Computed values

hexagonal Nb2AuC (#194) | linear response in r2SCAN | EPC constant λ calculated with r2SCAN: 0.50